| Formula | Symmetry | Case | Functional | Remark | Formation energy [eV] |
|---|---|---|---|---|---|
| Cu2InGaO4 | P-3m1 | neutral point defect V(In), 32-atom supercell, elemental reference states | PBEsol | - | 5.58 |
| Sc3InN4 | P4/mmm | neutral point defect V(Sc) (site 2 of 2), 32-atom supercell, elemental reference states | PBE | doubtful: it includes the strain energy of another functional's geometry | 9.05 |
| Hf3TiN4 | Pmm2 | neutral N vacancy (next to 5 Hf and 1 Ti), 32-atom cell, from the pure elements | SevenNet-0 (machine-learned potential) | - | 3.52 |
| PbCdSnTe3 | P3m1 | neutral point defect V(Te) (next to 3 Pb and 3 Sn), 24-atom supercell, elemental reference states | r2SCAN | doubtful | 2.10 |
| MgZnO2 | I41/amd | neutral point defect V(O), 32-atom supercell, elemental reference states | SevenNet-0 (machine-learned potential) | - | 5.59 |
| TiTaMo2Si8 | C222 | neutral point defect H(i), 24-atom supercell, elemental reference states | r2SCAN | - | 1.25 |
| TiAl3 | Cmmm | neutral Al-on-Ti antisite, 36-atom cell, Ti-rich | r2SCAN | - | 1.55 |
| ZrTa5C6 | P-3m1 | neutral point defect C(i), 36-atom supercell, elemental reference states | rev-vdW-DF2 | doubtful: it includes the strain energy of another functional's geometry | 4.47 |
| Ga2AlAs3 | Cm | neutral point defect Ga(Al), 30-atom supercell, elemental reference states | LDA | doubtful: it includes the strain energy of another functional's geometry | 0.34 |
| Cu2Al3 | P-3m1 | neutral Al vacancy (6-fold site), 45-atom cell, Al-rich | r2SCAN | doubtful | 0.35 |
| Hf5ZrN6 | P2/m | neutral point defect O(i), 24-atom supercell, elemental reference states | PBEsol | - | -0.15 |
| GeSi2O6 | C2 | neutral Ge vacancy, 36-atom cell, from the pure elements | PBE | doubtful: it includes the strain energy of another functional's geometry | 12.21 |